Computed values

Calculations on Zn30OTe24S5 [P1] with HSEsol yield a theoretical bandgap energy of 1.41 eV. With r²SCAN, we obtain for NbMo6S8 [P-1] a volume of 18.7 Å³ per atom. Calculations on Zn2GaPN4 [I-4] with r2SCAN+rVV10 yield a mass per unit volume of 5.67 g cm⁻³, an energy above the convex hull of competing phases of 11 meV per atom and an E_coh per atom of 4.29 eV atom⁻¹. Calculations on Zn2TeS [Cm] with HSE06 with spin-orbit coupling where it matters, averaged at 300 K, over all directions yield a HSE06 mean hole effective mass mh* of 0.42 m_e. Calculations on InAl3S4 [P63/mmc] with r2SCAN+rVV10 yield a formation energy of -0.91 eV atom⁻¹. With r²SCAN, we obtain for magnesium bismuthate [I4/m] a shear modulus of elasticity of 25 GPa and a Young modulus of 68 GPa. With r²SCAN, we obtain for Rb2NaLiCa4I12 [C2/m] a B0 of 12 GPa. Calculations on Li2CaLuMgAlN4 [P21/m] with HSE yield a theoretical bandgap energy of 3.00 eV. Calculations on Sr4SnO6 [R-3c] with r²SCAN yield a B0 of 98 GPa. Calculations on V2AsSe [P-6m2] with r²SCAN yield a formation energy of -0.80 eV atom⁻¹. Calculations on Mg3WO6 [R3] with r²SCAN yield a net magnetization of 0.00 Bohr magnetons per atom. With r²SCAN, we obtain for the (10-12) surface of Mg3Mo4N8 [P63/mmc] a γ_surf of 1.98 J/m². Calculations on the (2 1 1) surface of ruthenium arsenide [Pm-3m] with r²SCAN yield a vacuum work function of 4.60 eV. Calculations on BaCaH4 [P-1] with r²SCAN yield a theoretical min. direct gap of 3.13 eV. With HSE, we obtain for Ca2YAgAsBr5 [R-3m] a theoretical min. direct gap of 2.56 eV and a theoretical fundamental gap including spin–orbit effects of 2.28 eV. With r2SCAN+rVV10, we obtain for Tm2MgCS2 [P-3m1] a formation energy of -1.66 eV atom⁻¹. With r²SCAN, we obtain for La2YTaO5Se2 [Cmcm] a theoretical bandgap energy of 2.25 eV. Calculations on Mn2Ti2F15 [C2] with r2SCAN+U+rVV10 yield a mass per unit volume of 3.57 g cm⁻³ and an energy above the convex hull of competing phases of 17 meV per atom. With r²SCAN, we obtain for BaAl2C2 [I4/mcm] a mass per unit volume of 3.71 g cm⁻³, an energy above the convex hull of competing phases of 185 meV per atom and an E_coh per atom of 4.93 eV atom⁻¹. With r²SCAN, we obtain for Ti2BP [P63/mmc] a mass per unit volume of 4.24 g cm⁻³, an energy above the convex hull of competing phases of 289 meV per atom, an E_coh per atom of 5.66 eV atom⁻¹ and a total DOS at the Fermi energy of 0.30 per eV per atom. Calculations on InSn4Sb [R3m] (no spin) with r²SCAN yield a formation energy of 0.04 eV atom⁻¹. Calculations on boron on the carbon site in NaSc(CO3)2 [R-3] with the study of a defect (r2SCAN, against HSE06's band edges, with one trapped carrier's self-interaction removed) yield an impurity formation energy for a Fermi level at the center of the band gap of 0.10 eV. Calculations on Zr2Zn3 [I4/mmm] with r²SCAN yield a mass per unit volume of 7.23 g cm⁻³, an energy above the convex hull of competing phases of 97 meV per atom, an E_coh per atom of 3.42 eV atom⁻¹ and a total DOS at the Fermi energy of 0.64 per eV per atom. With HSE, we obtain for Tl2MoO6 [P2/c] a theoretical bandgap energy of 2.61 eV. Calculations on Sr16Hf15TeO48 [P1] (element: O) with r2SCAN, initial state alone yield an average O 1s binding energy in the initial-state approximation of 527.74 eV and an initial-state ΔEB of O 1s (max − min over sites) of 0.67 eV. Calculations on Be2AlSbTe2 [Pmmm] with HSE yield a theoretical min. direct gap of 0.90 eV and a theoretical fundamental gap including spin–orbit effects of 0.76 eV. With r2SCANh, we obtain for Ca8Ge15RuO40 [Pm] (remark: the magnetic order is undecided) a largest atomic magnetic moment of 1.12 μ_B and a magnetization of 0.03 T. Calculations on Mg4Cd3Se2S5 [I-4m2] with r²SCAN yield a volume of 24.6 Å³ per atom. With r²SCAN, we obtain for the (1 1 1) surface of Cr23C6-type Fe23B6 a vacuum work function of 4.08 eV. With r²SCAN, we obtain for Ti7NbN8 [Fm-3m] a mass per unit volume of 5.81 g cm⁻³, an energy above the convex hull of competing phases of 27 meV per atom, an E_coh per atom of 6.69 eV atom⁻¹ and a total DOS at the Fermi energy of 0.40 per eV per atom. With HSE, we obtain for PtGe2O6 [Pbcn] a theoretical bandgap energy of 3.56 eV. With r²SCAN, we obtain for Mg2OS [Pmmn] a shear modulus of elasticity of 64 GPa and a Young modulus of 158 GPa.